First-principles data

According to HSE06, N on Te's site in Sr3Te2S [I4/mmm] has a (0/1-) charge transition level above the VBM of 1.19 eV and a (0/1-) charge transition level below the CBM of 1.31 eV.
At the r2SCAN+rVV10 with HSE06 band edges level, N on Se's site in AlSiSe3 [P-31m] shows a (1+/0) charge transition level above the VBM of 0.57 eV, a (1+/0) charge transition level below the CBM of 1.94 eV, a (0/1-) charge transition level above the VBM of 0.78 eV and a (0/1-) charge transition level below the CBM of 1.73 eV.
At the r2SCAN+rVV10 with HSE06 band edges level, Zn-site Li in Cd2ZnTe3 [No. 9] shows a (0/1-) charge transition level above the VBM of 0.05 eV and a (0/1-) charge transition level below the CBM of 1.71 eV.
According to DD-RSH-CAM, P on Si's site in Cd2GeSiAs4 [I-4] has a (1+/0) charge transition level above the VBM of 1.09 eV and a (1+/0) charge transition level below the CBM of 0.00 eV.
At the HSE06 level, N on Se's site in Y2Hf2O5Se2 [I4/mmm] (remark: further charges may be stable) shows a (0/1-) charge transition level above the VBM of 0.62 eV and a (0/1-) charge transition level below the CBM of 2.48 eV.
According to r2SCAN with HSE06 band edges, Mg-site Al in Mg5CdO6 [No. 12] (site 2a at 0 0 0) has a (1+/0) charge transition level above the VBM of 4.53 eV and a (1+/0) charge transition level below the CBM of 0.03 eV.
According to r2SCAN, Si on In's site next to a vacancy of In in zinc-blende InP [F-43m] (remark: Si_In–v_In(+1) can rearrange into a lower defect; the host may rearrange around Si_In–v_In(+1); Si_In–v_In can rearrange into a lower defect) has a (1+/0) charge transition level above the VBM of -0.10 eV.
According to r2SCAN+rVV10 with HSE06 band edges, interstitial Sr in rock-salt SrTe [Fm-3m] (remark: further charges may be stable) has a (2+/1+) charge transition level above the VBM of 2.27 eV, a (2+/1+) charge transition level below the CBM of 0.18 eV, a (1+/0) charge transition level above the VBM of 2.40 eV and a (1+/0) charge transition level below the CBM of 0.05 eV.
At the HSE06 level, a vacant O site adjacent to O-site C in m-hafnia (remark: at or just beyond a band edge in HSE06) shows a (2-/3-) charge transition level above the VBM of 5.83 eV and a (2-/3-) charge transition level below the CBM of -0.15 eV.
According to r2SCAN with HSE06 band edges, a vacant W site in orthorhombic tungsten(VI) oxide [No. 60] (remark: further charges may be stable) has a (2-/6-) charge transition level above the VBM of 2.24 eV and a (2-/6-) charge transition level below the CBM of 0.64 eV.
According to HSE06, Mo on V's site in V2O5 [Pnma] (site 4c at 0.37 0.25 0.02) has a (1+/0) charge transition level above the VBM of 2.68 eV and a (1+/0) charge transition level below the CBM of 0.88 eV.
According to DD-RSH-CAM, a Te-on-Hg antisite defect in HgCd3Te4 [No. 115] has a (2+/1+) charge transition level above the VBM of 0.29 eV, a (2+/1+) charge transition level below the CBM of 1.15 eV, a (1+/0) charge transition level above the VBM of 0.48 eV, a (1+/0) charge transition level below the CBM of 0.96 eV, a (0/2-) charge transition level above the VBM of 1.11 eV and a (0/2-) charge transition level below the CBM of 0.33 eV.
According to r2SCAN with HSE06 band edges, O-site N in MgTi2O2(PO4)2 [No. 14] (site 4e at 0.26 0.51 0.18) has a (1+/0) charge transition level above the VBM of 1.50 eV, a (1+/0) charge transition level below the CBM of 3.56 eV, a (0/1-) charge transition level above the VBM of 2.32 eV and a (0/1-) charge transition level below the CBM of 2.74 eV.
According to DD-RSH-CAM, S-site Cl in KAuS5 [No. 72] (site 8j at 0.07 0.16 0) has a (1+/0) charge transition level above the VBM of 0.99 eV, a (1+/0) charge transition level below the CBM of 2.28 eV, a (0/1-) charge transition level above the VBM of 2.29 eV and a (0/1-) charge transition level below the CBM of 0.98 eV.
According to HSE06, F on S's site in RbSbS2 [P-1] (site 2i at 0.33 0.98 0.37) has a (1+/1-) charge transition level above the VBM of 1.71 eV and a (1+/1-) charge transition level below the CBM of 0.99 eV.
At the r2SCAN+rVV10 with HSE06 band edges level, Al vacancy in AgCdAlTe3 [Cm] (remark: further charges may be stable) shows a (1+/1-) charge transition level above the VBM of 0.02 eV, a (1+/1-) charge transition level below the CBM of 1.30 eV, a (2-/3-) charge transition level above the VBM of 0.93 eV and a (2-/3-) charge transition level below the CBM of 0.40 eV.
According to r2SCAN+rVV10 with HSE06 band edges, a Se-on-Cd antisite defect in CdZnSe2 [No. 8] (site 2a at 0 0 0) has a (1-/2-) charge transition level above the VBM of 1.68 eV and a (1-/2-) charge transition level below the CBM of 0.17 eV.
At the DD-RSH-CAM level, the Sm self-interstitial in samarium oxyfluoride [No. 166] (remark: 4f levels left out) shows a (0/1-) charge transition level above the VBM of 6.74 eV and a (0/1-) charge transition level below the CBM of 1.26 eV.
According to r2SCAN with HSE06 band edges, the Ta self-interstitial in LaTa3O9 [No. 12] (remark: further charges may be stable) has a (5+/4+) charge transition level above the VBM of 2.95 eV and a (5+/4+) charge transition level below the CBM of 0.84 eV.
According to HSE06, P on Si's site in Na5Pr4Si4O16F [I-4] (remark: 4f levels left out) has a (1+/1-) charge transition level above the VBM of 5.35 eV and a (1+/1-) charge transition level below the CBM of 0.89 eV.
At the r2SCAN level, Se-site N in 2H-tungsten diselenide [No. 194] shows a (0/1-) charge transition level above the VBM of 0.23 eV.
At the r2SCAN with HSE06 band edges level, a vacant Pd site in vysotskite (palladium(II) sulfide) (site 4j at 0.47 0.26 0) shows a (2+/0) charge transition level above the VBM of 0.37 eV and a (2+/0) charge transition level below the CBM of 0.48 eV.
According to HSE06, a H interstitial defect in monoclinic barium orthotitanate has a (1+/1-) charge transition level above the VBM of 3.93 eV and a (1+/1-) charge transition level below the CBM of 1.83 eV.
According to HSE06, Si-site Ge in α-silicon nitride [No. 159] (site 6c at 0.08 0.51 0) (remark: further charges may be stable) has a (0/2-) charge transition level above the VBM of 4.98 eV and a (0/2-) charge transition level below the CBM of 1.15 eV.
At the HSE06 level, O-site F in Cd2ZnO3 [No. 44] (site 4d at 0 0.15 0.78) (remark: further charges may be stable) shows a (1+/0) charge transition level above the VBM of 1.25 eV and a (1+/0) charge transition level below the CBM of 0.01 eV.
At the DD-RSH-CAM level, a vacant As site in BaAs2 [No. 7] (site 2a at 0.11 0.49 0.24) shows a (1+/1-) charge transition level above the VBM of 0.55 eV and a (1+/1-) charge transition level below the CBM of 0.23 eV.
At the PBE0 level, Zr-site Sc adjacent to O-site C in baddeleyite (zirconium dioxide) (remark: C_O–Sc_Zr(+3) has rearranged away from the named sites) shows a (5+/3+) charge transition level above the VBM of 2.88 eV and a (3+/1+) charge transition level above the VBM of 3.57 eV.
According to HSE06, a Sn-on-Cd antisite defect in wurtz-kesterite Ag2CdSnS4 (remark: further charges may be stable) has a (2+/0) charge transition level above the VBM of 0.87 eV and a (2+/0) charge transition level below the CBM of 0.72 eV.
At the r2SCAN with HSE06 band edges level, interstitial Sc in Y3ScO6 [Cmc21] (remark: further charges may be stable) shows a (3+/2+) charge transition level above the VBM of 3.66 eV, a (3+/2+) charge transition level below the CBM of 1.73 eV, a (2+/1+) charge transition level above the VBM of 4.49 eV and a (2+/1+) charge transition level below the CBM of 0.90 eV.
According to HSE06, O-site Cl in calcite-type magnesium carbonate has a (1+/0) charge transition level above the VBM of 4.67 eV, a (1+/0) charge transition level below the CBM of 2.50 eV, a (0/1-) charge transition level above the VBM of 5.56 eV and a (0/1-) charge transition level below the CBM of 1.61 eV.
According to HSE06, Ni on Cu's site in BaCuSeF [P4/nmm] has a (1+/0) charge transition level above the VBM of 0.41 eV, a (1+/0) charge transition level below the CBM of 2.13 eV, a (0/1-) charge transition level above the VBM of 1.98 eV and a (0/1-) charge transition level below the CBM of 0.57 eV.
According to HSE06, Hf-site Y adjacent to Hf-site Ti in HZO [No. 7] (an ordered alloy) has a (0/1-) charge transition level above the VBM of 0.73 eV, a (0/1-) charge transition level below the CBM of 4.86 eV, a (1-/2-) charge transition level above the VBM of 3.95 eV, a (1-/2-) charge transition level below the CBM of 1.63 eV, a (2-/3-) charge transition level above the VBM of 5.26 eV and a (2-/3-) charge transition level below the CBM of 0.32 eV.